Simulation summary

| Formula | Case | Functional | Ionization energy [eV] |
|---|---|---|---|
| Sb₂Te₃ | two-dimensional (2D) nanosheet | r2SCAN+D3(BJ) | 5.08 |